Simulation summary

At the PET-OMat-S (machine-learned potential) level, AlIn₄P₅ in R3m (-1% biaxial strain in the (0001) plane) shows a strain energy Es of 2.139 meV/atom and a mean in-plane stress (negative in compression) of -1.394 GPa.

According to RPBE, BaLaFe2O6 in Fm-3m (spins ferromagnetic) has a magnetic moment per atom of 0.71 μB/atom.